Simulation summary

AlGa<sub>3</sub>In<sub>4</sub>Ba<sub>2</sub> in P-4m2 | DFT-r2SCAN | mean imaginary part of the interband dielectric function from 800 to 2500 nm: 29
InMnCsCl<sub>4</sub> in P2<sub>1</sub>/m | r2SCAN+U+rVV10 | E<sub>form</sub>: -1.6 eV per atom
CuTlF<sub>3</sub> in I4/mcm | DFT-r2SCAN | electron density-of-states effective mass: 7.4 m_0 | effective density of states at the conduction band edge at room temperature: 5.1e+20 per cm³ | separation between the lowest conduction band and the next one of the same spin: 0.00 eV | m<sub>h</sub>*: 6.8 m_0 | m<sub>dh</sub>*: 12 m_0 | effective valence band density of states (300 K): 1.1e+21 per cm³
ZnY<sub>5</sub>Si<sub>2</sub> in I4/mcm | DFT-r2SCAN | average partial charge on yttrium by Bader partitioning: 1.36 e | average partial charge on zinc by Bader partitioning: -2.61 e | average partial charge on silicon by Bader partitioning: -2.10 e
Er2S3 in P21/m | DFT-r2SCAN | electron band mass: 0.72 m_0
Mg2Au4InSn in R-3m | DFT-r2SCAN | cell volume per atom: 19 Å³ per atom
TiHfMnO<sub>6</sub> in P4<sub>2</sub>nm | r2SCAN+U shifted to the HSE06 gap | refractive index perpendicular to the c axis at 589 nm: 2.48 | RI at 589 nm (along c): 2.61
In<sub>7</sub>Rh<sub>2</sub>Mg<sub>3</sub> in C2/c | DFT-r2SCAN | electric field gradient (EFG) V<sub>zz</sub> at rhodium nuclei: 0.78 ×10²¹ V/m² | η of the EFG at Rh: 1
LaRu2Ge2 in I4/mmm | DFT-r2SCAN | partial DOS of La 5d states at E<sub>F</sub> per eV and La atom: 0.46 | partial DOS of La 4f states at E<sub>F</sub> per eV and La atom: 0.061 | partial DOS of Ru 4d states at E<sub>F</sub> per eV and Ru atom: 0.43 | partial DOS of Ge 4s states at E<sub>F</sub> per eV and Ge atom: 0.029 | partial DOS of Ge 4p states at E<sub>F</sub> per eV and Ge atom: 0.16
In<sub>2</sub>MgRbCl<sub>5</sub> in Immm | r2SCAN+rVV10 | hull distance: 62 meV atom⁻¹ | E<sub>coh</sub>: 3.28 eV per atom | crystallographic density D<sub>x</sub>: 3.27 g/cm^3
Zr<sub>4</sub>C<sub>2</sub>BiS in P-6m2 | DFT-r2SCAN | absorptive part of the interband relative permittivity at 0.5 eV: 41 | absorptive part of the interband relative permittivity at 0.75 eV: 39 | absorptive part of the interband relative permittivity at 1 eV: 35 | absorptive part of the interband relative permittivity at 1.25 eV: 29 | absorptive part of the interband relative permittivity at 1.5 eV: 24 | absorptive part of the interband relative permittivity at 2 eV: 17
LaCoTeO6 in P312 | r2SCAN with spin–orbit coupling | VB spin splitting: 11 meV | valence-band spin-splitting coefficient α: 0.06 eV Å | spin splitting of the conduction band: 9 meV
C<sub>8</sub>H<sub>16</sub>Cl<sub>2</sub>N<sub>4</sub>O<sub>2</sub> in P2<sub>1</sub> | r2SCAN+rVV10 | per-atom electron population of the occupied C(2p) states: 2.7 | centroid of the occupied C 2p PDOS (E<sub>VBM</sub> = 0): -5.25 eV | per-atom electron population of the occupied H(1s) states: 0.6 | centroid of the occupied H 1s PDOS (E<sub>VBM</sub> = 0): -5.63 eV | per-atom electron population of the occupied O(2p) states: 4.6 | centroid of the occupied O 2p PDOS (E<sub>VBM</sub> = 0): -3.42 eV
KNa3F4 in Cmmm | DFT-HSE06 | computed band gap E<sub>g</sub>: 8.2 eV
CuPtCa<sub>2</sub> in P2<sub>1</sub>/m | DFT-r2SCAN | electric field gradient (EFG) V<sub>zz</sub> at copper nuclei: -4.13 ×10²¹ V/m² | η of the EFG at Cu: 0.88 | magnitude of the Cu quadrupole coupling constant: 22.0 MHz | highest pure quadrupole resonance frequency of copper: 12.3 MHz
bulk Janus 2H-MoSeS | r2SCAN+rVV10 | valence-band separation E<sub>v1</sub> − E<sub>v2</sub>: 0.33 eV
In2PoS2 in I41md | r2SCAN+rVV10 | valence-band separation E<sub>v1</sub> − E<sub>v2</sub>: 0.00 eV
C<sub>11</sub>H<sub>10</sub>N<sub>4</sub>O<sub>3</sub>S<sub>2</sub> in P-1 | r2SCAN+rVV10 shifted to the HSE06 gap | refractive index at 589 nm nearly normal to the bc plane: 1.58 | index of refraction at 26° to the b-axis for a wavelength of 589 nm: 1.92 | refractive index at 589 nm at 17° to the c axis: 2.16
Sn<sub>4</sub>PtRhBa<sub>2</sub> in Amm2 | DFT-r2SCAN | computed E<sub>g</sub>^SOC: 0.00 eV
Pb<sub>3</sub>CoLa<sub>5</sub> in P6<sub>3</sub>/mcm | DFT-r2SCAN | average partial charge on lanthanum by Bader partitioning: 1.29 e | average partial charge on cobalt by Bader partitioning: -1.33 e | average partial charge on lead by Bader partitioning: -1.70 e
HfMn<sub>2</sub>Sr<sub>3</sub>O<sub>9</sub> in P-3m1 | r2SCAN+U | bulk modulus B: 180 GPa
PaLi<sub>3</sub>I<sub>2</sub>Cl<sub>6</sub> in C2/m | DFT-HSE06 | computed band gap E<sub>g</sub>: 2.1 eV
C<sub>20</sub>H<sub>20</sub>I<sub>2</sub>N<sub>8</sub> in P-1 | r2SCAN+rVV10 | ratio of bulk to shear moduli (K/G): 2.36 | longitudinal sound velocity: 3.41 km/s | shear wave velocity: 1.78 km/s | average sound speed v<sub>avg</sub>: 1.99 km/s | θ<sub>D</sub>: 268 K | κ<sub>L</sub>,min: 0.79 W/(m K)
Ba<sub>2</sub>PtO<sub>8</sub>H<sub>8</sub> in Pbca | DFT-r2SCAN | electron density-of-states effective mass: 1.6 m_0 | effective density of states at the conduction band edge at room temperature: 5.1e+19 per cm³ | energy separation to the next conduction band: 0.00 eV | m<sub>h</sub>*: 6.5 m_0 | m<sub>dh</sub>*: 5.5 m_0 | effective valence band density of states (300 K): 3.2e+20 per cm³
AlMnKH<sub>6</sub> in P-6m2 | DFT-r2SCAN | effective mass of electrons in the (001) plane: 2.8 m_0 | electron effective mass along c: 1.8 m_0
PuLiCsO<sub>3</sub> in P2<sub>1</sub>/m | r2SCAN+U | cell volume per atom: 18 Å³ per atom
FrHfCl14 in P1 | DFT-HSE06 | maximum magnitude of the atomic-sphere moment μ(Cl): 0.21 μ_B
In<sub>8</sub>Ni<sub>7</sub>Pr<sub>4</sub> in Cmmm | DFT-r2SCAN | per-atom electron population of the occupied In(5p) states: 2.2 | occupied In 5p band centre relative to E<sub>F</sub>: -2.77 eV
Sn<sub>4</sub>Ca<sub>4</sub>Sr<sub>3</sub> in Immm | DFT-r2SCAN | shear modulus: 19.1 GPa | modulus of elasticity in tension: 47.9 GPa | Poisson's ratio (μ): 0.25 | crystallographic density D<sub>x</sub>: 3.91 g/cm^3 | bulk modulus −V(∂P/∂V): 31.5 GPa | universal anisotropy factor A<sub>U</sub>: 0.99
MgRb<sub>2</sub>IBr<sub>3</sub> in Immm | r2SCAN+rVV10 shifted to the HSE06 gap | direct optical absorption onset E<sub>onset</sub> at 1 μm⁻¹: 4.85 eV | computed absorption onset relative to the band gap: 0.39 eV | direct optical absorption onset E<sub>onset</sub> at 10 μm⁻¹: 5.75 eV | coefficient of direct absorption for 589 nm light: 0.00 per μm | ideal PCE at 0.5 μm absorber thickness (direct transitions only): 0.0 %
RuNiF<sub>6</sub> in R-3 | r2SCAN+U | magnitude of the Ru quadrupole coupling constant: 272 MHz | highest pure quadrupole resonance frequency of ruthenium: 81.6 MHz | electric field gradient (EFG) V<sub>zz</sub> at fluorine nuclei: 15.7 ×10²¹ V/m² | η of the EFG at F: 0.08
NaKAs<sub>3</sub> in Fmmm | r2SCAN+rVV10 shifted to the HSE06 gap | n (E ∥ a, λ = 589 nm): 2.70 | n (E ∥ b, λ = 589 nm): 1.64 | RI at 589 nm (along c): 2.18